Computed values

## Nb-Al-Co compound NbAlCo4 in Pmma, 2 + 2 superlattice
DFT (PBEsol) results
near-Fermi-level density of states (DOS, window half-width ≈ 0.4 eV): 1.318 states/eV per atom
spin polarization ratio near the Fermi energy: -32.50 %
largest on-site spin moment: 0.837 Bohr magnetons

## CeCuSi in P63/mmc
DFT-LDA results
computed bandgap energy: 0.00 eV

## CsRbMgCdSb2 in Pmm2, 1 + 1 superlattice
HSEsol results
B0: 21 GPa

## PbAt2, sheet, two layers, parallel, At over a deeper At
r²SCAN+rVV10+SOC results
computed bandgap energy: 0.93 eV

## strontium platinum germanide SrPt2Ge in R-3m
PET-OMat-S (machine-learned potential) results
B0: 77 GPa

## strontium calcium silver phosphide SrCaAg2P2 in P-3m1
DFT (PBEsol) results
Voigt–Reuss–Hill shear modulus: 40.10 GPa
Young's modulus (Voigt–Reuss–Hill average): 100.3 GPa
stiffness matrix element C11: 157.8 GPa
stiffness matrix element C12: 61.89 GPa
stiffness matrix element C13: 32.78 GPa
stiffness matrix element C33: 80.01 GPa

## Ti-Au compound TiAu5 in Cmmm
r2SCAN meta-GGA results
E_form: -0.18 eV/atom

## SnGeO4 in I-4m2, 1 + 1 superlattice
rigid-ion Morse (force field) results
volume: 11.7 Å³/atom

## titanium tin sulfide TiSnS4 in P2221, 2 + 2 superlattice
r2SCAN meta-GGA results
effective mass of electrons: 0.90 mₑ

## Ag2SnAsS4 in P1
PET-OMAD-S (machine-learned potential) results
volume: 19.4 Å³/atom

## LaAlTeSe in P1, 2 + 2 superlattice
HSE06 hybrid DFT results
computed bandgap energy: 0.65 eV

## Al2Si2SbP in Pm, 1 + 1 superlattice
r2SCAN meta-GGA results
volume: 23.2 Å³/atom

## strontium iron ruthenium oxide Sr2FeRuO6 in Fm-3m
OFR2 results
near-Fermi-level density of states (DOS, window half-width ≈ 0.4 eV): 0.639 states/eV per atom
spin polarization ratio near the Fermi energy: 25.85 %
largest on-site spin moment: 3.795 Bohr magnetons

## BSe, sheet
HISS results
IP: 6.43 eV

## Ti4CrWAl2Ga2 in Pm, 4 + 4 superlattice
DFT (PBEsol) results
volume: 15.6 Å³/atom

## Rb2Pt3S4 in Fmmm
PET-OMat-S (machine-learned potential) results
E_form: -0.72 eV/atom